DFT results

Crystal  Space group  Case  Functional  Remark  Isotropic hf interaction constant a of ⁶⁹Ga [MHz]  ⁶⁹Ga anisotropic hyperfine parameter b (A∥ = a + 2b) [MHz]
alpha-GaN  -  Mo(i), charge +1, spin 1/2, about C3v symmetry, nucleus: Ga with 4 N at 1.93 to 1.96 Å, 3.85 Å from the atom with the most spin, mean of 3 alike  r2SCAN on HSE06 geometries  the isotropic part lacks core polarization; in a test radical the isotropic part was over 25% off the all-electron value  26.4  1.19
beta-Ga2O3  C2/m  Al on Ga's site next to Be on Ga's site, charge +1, spin 1, on the Ga site with 4 O at a mean 1.84 Å and the Ga site with 6 O at a mean 2.00 Å, about C1 symmetry, nucleus: Ga with 6 O at 1.92 to 2.16 Å, 2.16 Å from the atom with the most spin  PBEsol on HSE06 geometries  the isotropic part lacks core polarization  -23.8  -0.38